Simulation summary

| formula | case | method | remark | result |
|---|---|---|---|---|
| aminated (001) facet of monoclinic HfO2 with bridge sites occupied by NH2 at 3.8 groups/nm² and OH at 3.8 groups/nm² | reaction Ru(EtCp)2 → Ru(EtCp)* + EtCp* (Ru(EtCp)2 = bis(ethylcyclopentadienyl)ruthenium), lateral cell area 1.06 nm², under 10 Pa of gas | transition-state theory on r2SCAN+rVV10 | this method missed its lab check on sticking probabilities; a lower path may exist; crowded by its periodic images; the product can fall back, so it assumes a further step that takes 1 s; the slab has a lower form; with estimated vibrations | log10 of the net rate per site in s⁻¹ at 150 °C, ignoring competing reactions -36.5; log10 of the net rate per site in s⁻¹ at 250 °C, ignoring competing reactions -32.2; log10 of the net rate per site in s⁻¹ at 350 °C, ignoring competing reactions -29.2; log10 of the net rate per site in s⁻¹ at 450 °C, ignoring competing reactions -27.1 |
| amorphous SiO2 surface with an OH density of 4.1 nm⁻² | dicarbonyl(cyclopentadienyl)(ethyl)ruthenium adsorbed on a full inhibitor layer of acetic acid (bound by AcOH + OH* → C2H3O2* + H2O; 3.4 per nm²), lateral cell area 1.45 nm², under 10 Pa of gas | transition-state theory on ωB97M-V//r2SCAN+rVV10 | not checked against measurements; one patch of a glass that a learned potential made; the slab has a lower form; with estimated vibrations | log10 of the equilibrium fractional coverage by the intact molecule at 250 °C, ignoring reactions -7.3 |
| bare Cu(111) | reaction C4H7O2* + H2 → nPrCOOH + H* at a full inhibitor layer of butanoic acid (bound by nPrCOOH → C4H7O2* + ½ H2; 6.1 per nm²), 1.48 nm² cell | optB88-vdW//r2SCAN+rVV10 | r2SCAN+rVV10 missed its lab check on layers' densities and losses | reaction barrier from the adsorbed state 0.66 eV; transition-state energy relative to the separated reactants 0.67 eV; ΔE_rxn (separated reactants → adsorbed products) -0.03 eV; reaction energy including product desorption, relative to the separated reactants 0.50 eV; energy required to desorb the gaseous product 0.53 eV |
| clean Ru(0001) surface | bis(hexafluoroacetylacetonato)copper adsorbed on a full inhibitor layer of aniline (bound by aniline → C6H6N* + ½ H2; 1.9 per nm²), 1.57 nm² of surface per supercell | rev-vdW-DF2//r2SCAN+rVV10 | not checked against measurements | energy of molecular adsorption, with negative values meaning bound -1.96 eV |